First-principles data

ωB97X-D3(BJ) gives the product complex of the gas-phase ligand exchange TaBr5 + AlH3 → TaHBr4 + AlH2Br (singlet) a Ta–Br distance (bond broken in the reaction) of 4.60 Å, a MBO of the Ta–Br bond that breaks in the reaction of 0.00, an Al–H distance (bond broken in the reaction) of 2.30 Å, a MBO of the Al–H bond that breaks in the reaction of 0.06, a Ta–H separation for the bond created by the reaction of 1.75 Å and a tantalum-hydrogen bond order from Mayer analysis for the bond that the reaction forms of 0.87.
ωB97X-D3(BJ) gives the prereaction complex for the insertion TaBr₅(g) + SiF₂(g) → Ta(SiBrF₂)Br₄(g) (2S+1 = 1) a Ta–Br distance (bond broken in the reaction) of 2.62 Å, a MBO of the Ta–Br bond that breaks in the reaction of 0.70, a Ta–Si separation for the bond created by the reaction of 3.40 Å, a tantalum-silicon bond order from Mayer analysis for the bond that the reaction forms of 0.03, a Si–Br separation for the bond created by the reaction of 2.62 Å and a silicon-bromine bond order from Mayer analysis for the bond that the reaction forms of 0.51.
ωB97X-D3(BJ) gives TaBr₅ + AlH(CH₃)₂ → TaHBr₄ + Al(CH₃)₂Br (gas-phase ligand exchange) a length of the reacting Ta–Br bond in the first reactant of 2.46 Å, a first-reactant Mayer bond order for the Ta–Br bond that undergoes reaction of 1.15, a Hirshfeld atomic charge on tantalum in reactant 1 of 0.48 e, a d(Al–H) of the reacting bond in the second reactant of 1.59 Å, a Mayer bond order of the second reactant's reacting aluminum–hydrogen bond of 0.94 and an aluminum partial charge in reactant 2 (Hirshfeld scheme) of 0.55 e.
ωB97X-D3(BJ) predicts that TaBr₅ + Zn(C₂H₅)₂ → Ta(C₂H₅)Br₄ + Zn(C₂H₅)Br (gas-phase ligand exchange) has a length of the reacting Ta–Br bond in the first reactant of 2.46 Å, a first-reactant Mayer bond order for the Ta–Br bond that undergoes reaction of 1.15, a Hirshfeld atomic charge on tantalum in reactant 1 of 0.48 e, a d(Zn–C) of the reacting bond in the second reactant of 1.96 Å, a Mayer bond order of the second reactant's reacting zinc–carbon bond of 0.97 and a zinc partial charge in reactant 2 (Hirshfeld scheme) of 0.48 e.
ωB97X-D3(BJ) predicts that gaseous TaBr2 (name: tantalum dibromide) (remark: a ground state's spin is unsure) has a distance from central Ta to ligand Br of 2.435 Å and an angle subtended at Ta by two Br atoms of 180 °.
ωB97X-D3(BJ) predicts that the transition state of the gas-phase ligand exchange TaBr5 + SiH3N(CH3)2 → Ta(N(CH3)2)Br4 + SiH3Br (singlet path) has a Ta-Br distance (breaking bond) of 2.71 Å, a breaking-bond Ta-Br MBO of 0.55, a Si-N distance (breaking bond) of 2.23 Å, a breaking-bond Si-N MBO of 0.41, a r(Ta–N) for the bond being formed of 2.13 Å and a Mayer bond order of the developing tantalum–nitrogen bond of 0.73.
ωB97X-D3(BJ) gives the post-reactive complex for TaBr₅ + Al(CH₃)₂Cl → TaBr₄Cl + Al(CH₃)₂Br (ligand exchange, gas phase) (2S+1 = 1) a Ta–Br distance (bond broken in the reaction) of 2.68 Å, a MBO of the Ta–Br bond that breaks in the reaction of 0.61, an Al–Cl distance (bond broken in the reaction) of 4.08 Å, a MBO of the Al–Cl bond that breaks in the reaction of 0.00, a Ta–Cl separation for the bond created by the reaction of 2.30 Å and a tantalum-chlorine bond order from Mayer analysis for the bond that the reaction forms of 1.23.
ωB97X-D3(BJ) gives vapor-phase SiF₂ insertion into a bond of TaBr₅ producing Ta(SiBrF₂)Br₄ a product Ta-Br distance for the bond that was broken of 2.97 Å, a Mayer bond order of the broken Ta-Br bond in the product of 0.35, a r_Ta–Si (new bond, product geometry) of 2.54 Å, a Mayer bond index for the Ta-Si bond formed in the product of 0.91, a r_Si–Br (new bond, product geometry) of 2.26 Å and a Mayer bond index for the Si-Br bond formed in the product of 0.98.
ωB97X-D3(BJ) predicts that the pre-reactive complex for gas-phase ligand exchange between TaBr₅ and Al(C₂H₅)₃ to form Ta(C₂H₅)Br₄ and Al(C₂H₅)₂Br (2S+1 = 1) has a Ta–Br distance (bond broken in the reaction) of 2.57 Å, a MBO of the Ta–Br bond that breaks in the reaction of 0.85, an Al–C distance (bond broken in the reaction) of 2.00 Å, a MBO of the Al–C bond that breaks in the reaction of 0.85, a Ta–C separation for the bond created by the reaction of 2.69 Å and a tantalum-carbon bond order from Mayer analysis for the bond that the reaction forms of 0.32.